First-principles data

formula & system & method & average Ce–O bond distance for coordinated carboxy groups [Å] & average cerium–water bond length [Å] & number of hydrogen bonds accepted from the solute by outer-shell water molecules & number of hydrogen bonds accepted from outer-sphere water molecules \\
\hline
aqueous [Ce(C2O4)(H2O)6]²⁺ ion & square antiprismatic, singlet, ligand bound by 2 carboxyl O; ligand, in any protonation state: oxalate & B3LYP-D4/C-PCM with 12 explicit outer waters & 2.320 & 2.436 & 11 & 4 \\